Computed values

r2SCAN meta-GGA run on UNi2B2C in I4/mmm finished: site magnetic moment (max.) = 1.63 μB, magnetic polarization J = 0.00 T, spin polarization ratio at the Fermi energy (absolute value) = 0.0 %, energy by which FM order is favored over the best competing order = -82 meV per magnetic atom
r2SCAN meta-GGA run on Ir2Si in Fm-3m, no. 225 finished: volumetric mass density = 15.52 g/cc, energy relative to competing phases = 31 meV/atom, cohesion energy = 6.84 eV/atom, electronic DOS g(EF) = 0.78 per eV per atom [measured: Ir2Si (Pnma): density 17.066 g/cm³ (X-ray)]